Computed values

aqueous etch step in which HF and H<sub>3</sub>O⁺ together break the Si-O bond of the Zr-silicate cluster Si(OH)<sub>3</sub>-OZr(OH)<sub>3</sub>, 3 further explicit waters, etchant at 1 mol/L, its parts already together, associative path
functional: ωB97M-V/C-PCM//B3LYP-D4
remark: this method missed its lab check; includes the metal's uptake of water; the metal may hold too few waters; forms with a further bridge, which can be much lower, were left out
relative Gibbs energy of the pre-reactive complex (25 °C, separated reactants as zero): -93.0 kJ mol⁻¹
Gibbs energy of activation Δ‡G for TS1 measured from the isolated reactants (formation of the Si-F bond, 25 °C): -55.8 kJ mol⁻¹
ΔG(INT1, adduct) at 25 °C relative to separated reactants: -71.5 kJ mol⁻¹
free energy of the second transition state (3 hydrogen transfers) with respect to the isolated reactants at 25 °C: -50.6 kJ mol⁻¹
relative Gibbs energy of the adduct INT2 (25 °C, separated reactants as zero): -86.6 kJ mol⁻¹
ΔG‡ for Si-O bond cleavage via TS3 measured from the separated reactants at 25 °C: -57.6 kJ mol⁻¹

aqueous Sn-O scission with F⁻ as the etching species (Sn(OH)<sub>2</sub>F-OSn(OH)<sub>3</sub> cluster for SnO<sub>2</sub>), 3 further explicit waters, etchant at 1 mol/L, a path on which the metal first binds the new group
functional: ωB97M-V/SMD//B3LYP-D4
remark: this method missed its lab check; includes the metal's uptake of water; the metal may hold too few waters; forms with a further bridge, which can be much lower, were left out
relative Gibbs energy of the pre-reactive complex (25 °C, separated reactants as zero): -94.0 kJ mol⁻¹
Gibbs energy of activation Δ‡G for TS1 measured from the isolated reactants (formation of the Sn-F bond, 25 °C): -81.4 kJ mol⁻¹
ΔG of the intermediate vs. separated reactants (bond intact, new ligand other than H2O on the metal, 25 °C): -143.9 kJ mol⁻¹
G(TS2) − G(separated reactants) for the Sn–O bond-breaking step at 25 °C: -92.0 kJ mol⁻¹
free energy of the product complex with respect to the isolated reactants at 25 °C: -102.6 kJ mol⁻¹

reaction of the NH<sub>2</sub>O⁻ anion with Si(OH)<sub>3</sub>–OSiH<sub>3</sub> (model compound for SiO<sub>2</sub>) that cleaves the Si–O linkage in water, 3 further explicit waters, etchant at 1 mol/L, associative path
functional: ωB97M-V/SMD//B3LYP-D4
remark: this method missed its lab check
relative Gibbs energy of the pre-reactive complex (25 °C, separated reactants as zero): -31.4 kJ mol⁻¹
Gibbs energy of activation Δ‡G for TS1 measured from the isolated reactants (formation of the Si-O bond, 25 °C): 8.8 kJ mol⁻¹
relative Gibbs energy of the intermediate adduct (25 °C, separated reactants taken as zero): -4.3 kJ mol⁻¹
G(TS2) − G(separated reactants) for the Si–O bond-breaking step at 25 °C: 24.6 kJ mol⁻¹
free energy of the product complex with respect to the isolated reactants at 25 °C: -11.3 kJ mol⁻¹

aqueous-phase attack of the HF<sub>2</sub>⁻ ion that cleaves the Si–N bond of Si(NHSiH<sub>3</sub>)(NH<sub>2</sub>)<sub>2</sub>-NHSiH<sub>3</sub> (a cluster representing silicon nitride), 3 further explicit waters, etchant at 1 mol/L, associative path
functional: PBE0-D3(BJ)/SMD//B3LYP-D4
remark: this method missed its lab check
relative Gibbs energy of the pre-reactive complex (25 °C, separated reactants as zero): 16.6 kJ mol⁻¹
Gibbs energy of activation Δ‡G for TS1 measured from the isolated reactants (formation of the Si-F bond, 25 °C): 35.8 kJ mol⁻¹
ΔG(INT1, adduct) at 25 °C relative to separated reactants: -19.7 kJ mol⁻¹
free energy of the second transition state (2 hydrogen transfers) with respect to the isolated reactants at 25 °C: 37.2 kJ mol⁻¹
relative Gibbs energy of the adduct INT2 (25 °C, separated reactants as zero): 36.6 kJ mol⁻¹
ΔG(separated reactants → adduct IM3) at 25 °C: 42.5 kJ mol⁻¹

the aqueous cleavage of the Si-O bond of Si(CH3)2(OH)-OSi(OH)3 (a cluster model of a low-k organosilicate) by water (helped by H3PO4), 3 further explicit waters, etchant at 1 mol/L, associative path
functional: PBE0-D3(BJ)/SMD//B3LYP-D4
remark: this method missed its lab check
relative Gibbs energy of the pre-reactive complex (25 °C, separated reactants as zero): 4.0 kJ mol⁻¹
relative Gibbs energy of the intermediate adduct (25 °C, separated reactants taken as zero): 96.5 kJ mol⁻¹
free energy of the product complex with respect to the isolated reactants at 25 °C: 15.6 kJ mol⁻¹

Si-O bond breaking (Al silicate cluster: Si(OH)<sub>3</sub>-OAl(OH)<sub>2</sub>(H<sub>2</sub>O), attacking species: H2O, assisting species: H<sub>3</sub>PO<sub>4</sub>, solvent: water), 3 further explicit waters, etchant at 1 mol/L, associative path
functional: ωB97M-V/C-PCM//B3LYP-D4
remark: this method missed its lab check; includes the metal's uptake of water; the metal may hold too few waters; forms with a further bridge, which can be much lower, were left out
relative Gibbs energy of the pre-reactive complex (25 °C, separated reactants as zero): -13.4 kJ mol⁻¹
Gibbs energy of activation Δ‡G for TS1 measured from the isolated reactants (formation of the Si-O bond, 25 °C): 47.2 kJ mol⁻¹
ΔG(INT1, adduct) at 25 °C relative to separated reactants: 45.8 kJ mol⁻¹
relative Gibbs energy of the adduct INT2 (25 °C, separated reactants as zero): 65.4 kJ mol⁻¹
Gibbs energy ΔG of transition state 3 (hydrogen transfer step) with respect to infinitely separated reactants at 25 °C: 68.2 kJ mol⁻¹
ΔG(separated reactants → adduct IM3) at 25 °C: 66.4 kJ mol⁻¹

SiH<sub>3</sub>–NHSiH<sub>3</sub> + HF/H<sub>3</sub>O⁺ reaction in water (Si–N cleavage, cluster model of H-rich nitride or polysilazane), 3 further explicit waters, etchant at 1 mol/L, its parts already together, associative path
functional: PBE0-D3(BJ)/SMD//B3LYP-D4
remark: this method missed its lab check
relative Gibbs energy of the pre-reactive complex (25 °C, separated reactants as zero): 16.3 kJ mol⁻¹
G(TS1) − G(separated reactants) for Si–F bond formation with H transfer at 25 °C: 31.9 kJ mol⁻¹
relative Gibbs energy of the intermediate adduct (25 °C, separated reactants taken as zero): -24.1 kJ mol⁻¹
G(TS2) − G(separated reactants) for the Si–N bond-breaking step at 25 °C: -4.5 kJ mol⁻¹
free energy of the product complex with respect to the isolated reactants at 25 °C: -42.6 kJ mol⁻¹

Si–Si acid hydrolysis of Si(SiH<sub>3</sub>)F<sub>2</sub>-SiH<sub>3</sub> (silicon cluster model, aqueous, with H<sub>3</sub>O⁺), 3 further explicit waters, etchant at 1 mol/L, direct path with no adduct
functional: ωB97M-V/SMD//B3LYP-D4
remark: this method missed its lab check; probably too high, as the hydronium must stay beside the bond
relative Gibbs energy of the pre-reactive complex (25 °C, separated reactants as zero): 36.7 kJ mol⁻¹
Gibbs energy of the transition state relative to the separated reactants (Si-O forms, Si-Si breaks and H transfer, 25 °C): 150.3 kJ/mol
free energy of the product complex with respect to the isolated reactants at 25 °C: -76.0 kJ mol⁻¹

water attack on cluster-modeled GeS<sub>2</sub> (GeH<sub>2</sub>(OH)-SGeH<sub>3</sub>) with Ge-S bond rupture in aqueous solution, 3 further explicit waters, in pure water, associative path
functional: r2SCAN-D4/SMD//B3LYP-D4
remark: this method missed its lab check
relative Gibbs energy of the pre-reactive complex (25 °C, separated reactants as zero): 13.1 kJ mol⁻¹
ΔG<sub>TS1</sub> vs. isolated reactants (Ge–O bond making plus 3 H transfers, T = 25 °C): 73.6 kJ mol⁻¹
relative Gibbs energy of the intermediate adduct (25 °C, separated reactants taken as zero): 78.7 kJ mol⁻¹
free energy of the product complex with respect to the isolated reactants at 25 °C: 36.3 kJ mol⁻¹

rupture of the B–O bond of BF<sub>2</sub>-OSi(OH)<sub>3</sub> (a molecular model of borosilicate glass) by the OH⁻ anion in water, 3 further explicit waters, etchant at 1 mol/L, associative path
functional: ωB97M-V/C-PCM//B3LYP-D4
remark: this method missed its lab check
relative Gibbs energy of the pre-reactive complex (25 °C, separated reactants as zero): -30.1 kJ mol⁻¹
relative Gibbs energy of the intermediate adduct (25 °C, separated reactants taken as zero): -122.6 kJ mol⁻¹
free energy of the product complex with respect to the isolated reactants at 25 °C: -117.4 kJ mol⁻¹

aqueous reaction in which H<sub>2</sub>O<sub>2</sub> combined with HF oxidizes the silicon–silicon bond of Si(SiH<sub>3</sub>)F<sub>2</sub>-SiH<sub>3</sub> (a molecular model of silicon), 3 further explicit waters, etchant at 1 mol/L, its parts already together, multistep oxidation
functional: r2SCAN-D4/SMD//B3LYP-D4
remark: this method missed its lab check
relative Gibbs energy of the pre-reactive complex (25 °C, separated reactants as zero): 27.2 kJ mol⁻¹
relative Gibbs energy of the intermediate adduct (25 °C, separated reactants taken as zero): 28.2 kJ mol⁻¹
G(TS2) − G(separated reactants) for Si–O bond making, Si–Si and O–O bond breaking and H transfer at 25 °C: 23.7 kJ mol⁻¹
free energy of the product complex with respect to the isolated reactants at 25 °C: -534.5 kJ mol⁻¹

aqueous cleavage of the Si-O bond of Si(CH3)3-OSi(OH)3 (a cluster model of a silylated oxide or low-k film) by HF with HCl, 3 further explicit waters, etchant at 1 mol/L, its parts already together, direct path with no adduct
functional: r2SCAN-D4/SMD//B3LYP-D4
remark: this method missed its lab check
relative Gibbs energy of the pre-reactive complex (25 °C, separated reactants as zero): 9.1 kJ mol⁻¹
Gibbs energy at 25 °C of the activated complex (formation of Si–F, rupture of Si–O, 2 hydrogen transfers) taking the separated reactants as zero: 94.9 kJ mol⁻¹
free energy of the product complex with respect to the isolated reactants at 25 °C: 7.5 kJ mol⁻¹